{"formula": "ordered W0.5Mo0.5Se0.5Te1.5", "sg": "P3m1", "case": "iron atom occupying a molybdenum lattice site (site 1 of 2), 1 in 6", "xc": "DFT-r2SCAN", "remark": "doubtful: it includes the strain energy of another functional's geometry", "ΔE_sub [eV]": 2.03}